{"compound": "initially bare cubic TaN(100), then modified (N replaced by O: 7.8 per nm²)", "system": "recoil ejection of O from the surface, kick along the outward normal to the O atom, which has 2 O-Ta bonds to the surface and is outermost, 0.77 nm² cell at 0 K, one trajectory after a recoil of 9.367 eV", "method": "r2SCAN molecular dynamics", "displacement of O along the outward surface normal after 5.24 fs [angstrom]": 0.54, "displacement of O along the outward surface normal after 11.57 fs [angstrom]": 1.06, "displacement of O along the outward surface normal after 20.23 fs [angstrom]": 1.58, "displacement of O along the outward surface normal after 29.6 fs [angstrom]": 2.02, "displacement of O along the outward surface normal after 44.1 fs [angstrom]": 2.53, "displacement of O along the outward surface normal after 60.89 fs [angstrom]": 3.01}